Task: estimate the LDA result for a sheet of GeBiSbTe4 (2L, θ = 180°, Te atop Te) (remark: doubtful).
Answer: electron affinity χ 5.41 eV